Crystal, Symmetry, Case, Theory, Remark, Density of states within about 0.2 eV of the Fermi level [states/eV per atom]
TaSiC₂, No. 186, -, GGA-PBEsol, -, 0.365
LiLaSb₂, No. 129, -2.25% equibiaxial strain in (001), rSCAN, doubtful, 0.110
6R-tantalum diselenide, -, input structure: variant 2 in space group R3m, r²SCAN+rVV10, -, 0.568
NiAl₄, No. 12, -, LDA, -, 0.349